## gaseous Ir(Me-amd)2, name: bis(N,N'-dimethylacetamidinato)iridium
ωB97M-V without VV10//ωB97X-D3(BJ) results
remark: not checked against measurements
orientationally averaged static electronic polarizability: 26.8 Å3

## amorphous In-Ga-Zn oxide (In:Ga:Zn = 4:1:1), In atom (bonded to 6 O at 2.05 to 2.26 Å), defect-free, quenched sample 3
r2SCAN with semicore states results
remark: such values missed their lab check, which had only other elements; a learned potential made the glass
QCC C_Q for In-115: -135 MHz

## MnP-type NiSi in Pnma, (100) top surface, current in that plane and perpendicular to [010], single crystal with fully diffuse surfaces
r2SCAN + a Boltzmann size-effect model results
remark: not checked against measurements; its bulk resistivity comes from a calculation that missed its lab check
electrical resistivity as a 5 nm thin film at 295 K: 16.6 μΩ·cm
electrical resistivity as a 10 nm thin film at 295 K: 13.5 μΩ·cm
electrical resistivity as a 20 nm thin film at 295 K: 11.7 μΩ·cm

## TaHF3⁺ → TaF3⁺ + H (gas phase)
ωB97M-V//ωB97X-D3(BJ) results
remark: not checked against measurements
fragmentation energy at 0 K: 3.17 eV

## wurtzite beryllium oxide in P63mc, carbon atom occupying a beryllium lattice site, net charge -4, off-centre C in the optimised geometry, akin to an interstitial with an adjacent vacancy
DFT-r2SCAN results
on-site spring constant k_min of carbon in the most compliant direction: 19.2 eV/Å²
on-site IFC of C (intermediate axis): 33.2 eV/Å²
on-site spring constant k_max of carbon in the direction of greatest stiffness: 46.8 eV/Å²

## FE Hf0.5Zr0.5O2(111) (Pca2_1) between (111)-oriented rhodium plates with no voltage across them, 6 cation planes thick, ordered alloy, fcc Rh strained to fit the film, abrupt single-domain model, polarization counted from cubic fluorite, polarized from bottom to top, with one O vacancy just under cation plane 6 from the bottom (by its place in the cubic fluorite), on a site that is threefold in the bulk, one per 45 Å², neutral cell
RPBE on r2SCAN+rVV10 geometries results
remark: not checked against measurements
uncorrected energy cost of creating a vacancy, taking O2 at 0 K as the reference state: 4.09 eV

## amorphous SiO2 with 4.1 OH per nm², bis(cyclopentadienyl)cobalt adsorbed on a full inhibitor layer of acetic acid (bound by AcOH + OH* → C2H3O2* + H2O; 3.4 per nm²), 1.45 nm² cell, gas at 10 Pa
transition-state theory on r2SCAN+rVV10 results
remark: not checked against measurements; one patch of a glass that a learned potential made; the slab has a lower form; with estimated vibrations
log10(θ) at adsorption-desorption equilibrium for the intact molecule, 250 °C, reactions ignored: -7.2

## a free-standing (-201) film of 6 cation layers cut from β (C2/m) Ga2O3, indexed on a 12.2 × 3.0 × 5.8 Å cell, 2×1 cell, with 4 HF taken up on each face per 45 Å² cell
r2SCAN+rVV10 results
remark: not checked against measurements
vertical distance from cation layer 1 to cation layer 2, counted from the surface and averaged over the upper and lower faces: 2.050 Å
vertical distance from cation layer 2 to cation layer 3, counted from the surface and averaged over the upper and lower faces: 2.803 Å
vertical distance from cation layer 3 to cation layer 4, counted from the surface and averaged over the upper and lower faces: 1.855 Å

## P at the Cu/TaN coincidence phase boundary, (111) plane of Cu against the N-terminated (0001) plane of WC-type TaN, solute on the most compressed Cu site, one per 0.66 nm², 4:3 cell match, 30° rotation, TaN strain -0.6% and -0.6%
DFT-r2SCAN results
remark: not checked against measurements; an idealized interface, with no sites tried inside the TaN
energy of the segregated solute minus that of the solute on a substitutional site in bulk Cu: -0.45 eV

## amorphous phase of In-Ga-Zn-O with 1:3:6 cation stoichiometry, O atom (bonded to 1 In and 2 Ga; 2.84 Å from the defect) at an O vacancy holding one H (charge +1; as H on metal; the missing O was bonded to 1 Ga and 2 Zn; nearest metals Ga at 1.8 Å, Zn at 1.9 Å, Zn at 2.3 Å, Zn at 2.6 Å and Ga at 3.3 Å)
DFT-r2SCAN results
remark: not checked against measurements; a learned potential made the glass; without the cell's charged background, about 0.2 eV higher per unit of positive charge; with the core hole its sign may differ
ΔEB(O 1s, initial state) with respect to the pristine-film O average: 0.68 eV
defect-induced initial-state shift in the O 1s binding energy of the same atom: 0.13 eV

## Si–La pair (neutral atoms, isolated), lowest unrestricted SCF solution located
scalar-relativistic r2SCAN results
expectation value of S² at a separation of 2 Å: 0.76
expectation value of S² at a separation of 2.2 Å: 0.76

## gaseous Si(iPr)Cl, name: chloro(isopropyl)silicon
ωB97M-V//ωB97X-D3(BJ) results
remark: not checked against measurements
IE_ad: 8.16 eV

## amorphous SiOCN with 11 at.% H (Si40O40N18C10H14 model), one H2 molecule, one simulation cell's bottleneck, Si11N5O6 ring, centered 1.84 Å from the closest atom of the pristine glass, closest contact H···H = 1.86 Å
r2SCAN+rVV10 results
remark: the glass is a bond-switching model; one of the path's saddles is unconfirmed, so the barrier may be too low
hopping distance for the barrier crossing: 3.9 Å
maximum displacement of any glass atom between the initial and final states of the hop: 0.0 Å
hopping barrier for that one jump from its shallower minimum, using coarser settings: 0.06 eV
single-hop migration barrier from the deeper site (coarser settings): 0.13 eV

## atomic O adsorbed on Sc/Si-terminated ScSi(010) (axes c < a < b)
RPBE//rev-vdW-DF2 results
remark: the same calculation in rev-vdW-DF2 missed its lab check; the program warned about an electronic state
formation energy with H2O(g) and H2(g) as reference states: -1.31 eV

## Cl–Mo pair (neutral atoms, isolated), lowest state found, head-on (180° c.m. scattering), c.m. energies
scalar-relativistic r2SCAN results
remark: not checked against measurements
closest-approach distance at 1000 eV: 0.547 Å
closest-approach distance at 3000 eV: 0.3744 Å

## Si–N bond-breaking reaction between OH⁻ and a cluster mimicking silicon nitride (Si(NH2)(OH)2-N(SiH3)2) under aqueous conditions, plus 3 explicit H2O, etchant conc. 1 M, proceeding associatively
ωB97M-V/SMD//B3LYP-D4 results
remark: this method missed its lab check; in ωB97M-V/SMD it lies below a neighboring minimum, so is no barrier from that side
free energy of the third activated complex (H transfer) relative to the sum of the individual reactant free energies at 25 °C: 18.8 kJ/mol